Computed values

DFT-PBEsol gives double perovskite Ba2YSbO6 [Fm-3m] a theoretical band gap of 4.0 eV.
BEEF-vdW predicts that Ti3Pt4 [I4/mmm] (+1.6% uniaxial strain along [100]) has a theoretical band gap of 0.0 eV.
DFT (LDA) predicts that Ti4SnGeAs2Te4 [I-42m] has a density of states within about 0.4 eV of the Fermi level of 0.536 states/eV per atom and a highest zone-centre vibration of the computed cell of 273.7 cm⁻¹.
optB88-vdW gives ZrTiSe4 [P2/m] (+3% biaxial strain in the (100) plane) (remark: doubtful: the average over energy may be far from the value at the Fermi level itself, and can even change the other way) a density of states within about 0.2 eV of the Fermi level of 0.258 states/eV per atom.
DFT-PBEsol predicts that Ga2AlAs3 [P3m1] (at 4 GPa) has a theoretical band gap of 1.1 eV.
TASK gives Rb2Li2GeO4 [C2/m] a hole mass (harmonic mean over directions) of 2.113 m_e.
DFT-r2SCAN predicts that Pt2IrSi3 [P4/mmm] has a density of 13.23 g/cm³, a mean distance to the nearest neighbour of 2.611 Å, a lattice constant a of 3.079 Å, a lattice constant c of 8.826 Å and a mean distance from the Pt site to its 8 nearest neighbours of 2.646 Å.
DFT-PBEsol gives Na6In2As3P [Cm] (remark: without LO-TO splitting) a highest zone-center phonon of 263 cm⁻¹.
rVV10 gives massicot (PbO) (+1% biaxial strain in the (100) plane, other dimensions held) a lowest optical phonon at the zone centre (negative if imaginary) of 13.16 cm⁻¹.
optB88-vdW predicts that LuH2Br [R-3m] has a hole mass (harmonic mean over directions) of 0.229 m_e.
DFT-r2SCAN predicts that BaSrNi2Si2 [P4mm] (remark: without LO-TO splitting) has a highest zone-center phonon of 360 cm⁻¹.
r2SCAN+rVV10 gives HfZrSe3Te [P3m1] (-1% biaxial strain in the (0001) plane) a strain normal to the (0001) plane of 0.490 %.
PBEsol+DMFT predicts that ZnCrF6 [R-3] (+1.2% uniaxial strain along [0001]) has a largest lasting moment of a d shell in the paramagnet of 1.968 μB and a largest instantaneous moment of a d shell of 2.207 μB.
DFT-HSE06 gives Pd2PtCu [P4/mmm] (on the lattice of Pd2PtAu) a density of states within about 0.2 eV of the Fermi level of 1.020 states/eV per atom and a mean Fermi velocity of 3.464 10⁵ m/s.
Stillinger-Weber (force field) predicts that ZnCd2Se3 [P3m1] (-3% uniaxial strain along [0001], other dimensions held) (remark: without LO-TO splitting) has a highest zone-center phonon of 324 cm⁻¹.
r2SCAN+D3(BJ) predicts that GeCl3 [R-3] (on the lattice of SiCl3) has a lowest optical phonon at the zone centre (negative if imaginary) of 41.13 cm⁻¹.